- film of trigonal Sb2Te (0001) on orthorhombic Ca3VN3 (001): r2SCAN+rVV10 with HSE06 band edges (remark: this method failed a lab check: a barrier's change between two metals on one substrate) barrier height Φ_Bn 0.508 eV, barrier height Φ_Bp 1.40 eV